compound, case, functional, remark, isotropic part of the ¹¹⁵In hyperfine interaction [MHz], b(¹¹⁵In) (A∥ = a + 2b) [MHz]
bixbyite indium sesquioxide, "osmium substituting for indium (OsIn), charge +3, spin 1, on the In site with 6 O at a mean 2.19 Å, about C2 symmetry, nucleus: In with 6 O at 2.08 to 2.43 Å, 3.43 Å from the atom with the most spin, mean of 2 alike", HSE06, the isotropic part lacks core polarization, 27.3, 1.53